DFT (r2SCAN) predicts that orthorhombic In$_{5}$N$_{2}$Sb$_{3}$ (Imm2) has a volumetric mass density of 6.250 g/cm3, an average nearest-neighbor distance of 2.388 Å, a lattice constant a of 4.121 Å, a unit cell dimension b of 20.96 Å, a length of lattice vector c of 5.952 Å and a mean bond length between the N site and its 4 nearest neighbours of 2.250 Å.

DFT-PBEsol gives orthorhombic GeSi$_{7}$C$_{2}$ (Imm2) (pressurized to 1.5 GPa) a density of states within about 0.2 eV of the Fermi energy of 0.107 states/eV per atom.

DFT-PBEsol gives tetragonal Na$_{2}$InBO$_{4}$ (I$\bar{4}$) a formation energy of -1.90 eV/atom.

r2SCAN+D3(BJ) gives tetragonal NaAg$_{2}$PS$_{4}$ (I$\bar{4}$2m) a cell volume per atom of 21.8 A^3/atom.

DFT (LDA) predicts that trigonal Na$_{2}$BeGeSb$_{2}$ (P3m1) has a θ$_{D}$ from elastic constants of 237.1 K.

GAM gives monoclinic Cu$_{4}$ZnHgGe$_{2}$S$_{2}$Se$_{6}$ (Cm) (-1.5% isotropic strain within the (001) plane) a cell volume per atom of 23.3 A^3/atom.

DFT-PBEsol gives Zn2RhAl3 (R-3m) (at 10 GPa) a theoretical E$_{gap}$ of 0.00 eV.

DFT (r2SCAN) predicts that CoB2 (Pmmn) has a volumetric mass density of 5.785 g/cm3, an average nearest-neighbor distance of 1.857 Å, a lattice constant a of 2.874 Å, a unit cell dimension b of 4.348 Å, a length of lattice vector c of 3.702 Å and a mean bond length between the Co site and its 8 nearest neighbours of 2.058 Å.

SCAN predicts that infinite-layer CaCuO$_{2}$ has a density of states within about 0.2 eV of the Fermi energy of 0.172 states/eV per atom and a Fermi velocity averaged over the Fermi surface of 6.839 10⁵ m/s.

DFT-PBEsol predicts that Sr2Te3 (P-1) has a cell volume per atom of 35.9 A^3/atom.

MACE-MPA-0 (machine-learned potential) gives tetragonal Hf$_{5}$Mn$_{4}$Cu (P4/mmm) (uniaxial strain ∥ [110]: +2.4%) a cell volume per atom of 16.3 A^3/atom.

r2SCAN+D3(BJ)-ATM predicts that monoclinic Rb$_{4}$BeAsP (Cm) (remark: doubtful) has a direction-averaged hole mass m$_{h}$ (harmonic mean) of 1.982 mₑ.

DFT (r2SCAN) predicts that orthorhombic Ca$_{3}$Mg (Cmcm) (uniaxial strain ∥ [001]: -0.75%) has a lattice constant a of 4.041 Å, a unit cell dimension b of 14.35 Å, a length of lattice vector c of 10.54 Å, a volumetric mass density of 1.571 g/cm3, an average nearest-neighbor distance of 3.431 Å and a shortest Ca–X distance (X in the first shell) of 3.423 Å.

DFT (LDA) predicts that hexagonal indium(II) sulfide (InS) (P6$_{3}$/mmc) (pressurized to 4 GPa) has a direction-averaged hole mass m$_{h}$ (harmonic mean) of 0.357 mₑ.

LDA+U gives TiSrP2O8 (P-3m1) (remark: doubtful) a direction-averaged hole mass m$_{h}$ (harmonic mean) of 3.225 mₑ.

DFT (r2SCAN) predicts that orthorhombic Mg$_{5}$Zn (Amm2) has a cell volume per atom of 20.8 A^3/atom.

DFT-PBEsol predicts that orthorhombic Pd$_{2}$CuAuZn (Cmcm) (keeping the Pd$_{2}$AgAuZn lattice) has a density of states within about 0.2 eV of the Fermi energy of 0.300 states/eV per atom.

PET-OMat-S (machine-learned potential) predicts that tetragonal AgSc$_{2}$AsSe$_{2}$ (I$\bar{4}$m2) has a cell volume per atom of 28.3 A^3/atom.

DFT-PBEsol gives orthorhombic cobalt phosphosulphide (CoPS) (Pca2$_{1}$) a theoretical lowest direct bandgap of 1.494 eV.

DFT (r2SCAN) predicts that monoclinic GdSiO (C2/m) has a bulk elastic modulus of 109 GPa.

DFT (r2SCAN) predicts that tetragonal Pb$_{5}$CdSe$_{3}$S$_{3}$ (P4/mmm) has a direction-averaged hole mass m$_{h}$ (harmonic mean) of 0.149 mₑ, a modulus of rigidity (Hill average) of 26.85 GPa, a VRH-averaged elastic modulus E of 68.81 GPa, an elastic modulus C$_{11}$ of 91.66 GPa and an elastic modulus C$_{12}$ of 51.45 GPa.

v2-sregTM gives Ca2LuRuO6 (C2/m) a highest spin moment of any atom of 2.004 μB.

DFT (r2SCAN) gives tetragonal potassium tellurate(VI) (K$_{2}$TeO$_{4}$) (I4/mmm) a lowest zone-center optical phonon frequency (negative if imaginary) of 138.5 cm⁻¹.

DFT (r2SCAN) gives orthorhombic Ru$_{4}$NiCu$_{3}$Al$_{8}$ (Amm2) (+1% isotropic strain within the (010) plane) a theoretical E$_{gap}$ of 0.00 eV.